Compound & System & Theory & Remark & Arrhenius activation energy of the reaction from the adsorbed state (250 °C) [eV] & Log10 of the rate constant of the reaction from the adsorbed state in s⁻¹ (250 °C) & Log10 of the reverse rate constant in s⁻¹ (250 °C) & Log10 of the reaction probability per collision (250 °C) \\
\hline
methylated amorphous SiO$_2$ as a model for SiOCH, with 2.8 Si–CH$_3$ nm⁻² and 1.4 OH nm⁻² & reaction C-H* + RuO4 → C-(RuO4·H)* at a full inhibitor layer of butyltrihydroxysilane (bound by Si(nBu)(OH)3 → SiC4H11O3* + H*; 2.8 per nm²), less one molecule per cell,, supercell area 1.45 nm², p$_{gas}$ = 10 Pa & transition-state theory on HSE06-D3(BJ)//r²SCAN+rVV10 & not checked against measurements; its electronic state is in doubt; one patch of a glass that a learned potential made; the slab may have a lower form; with estimated vibrations & 1.17 & -0.7 & -9.0 & -9.2 \\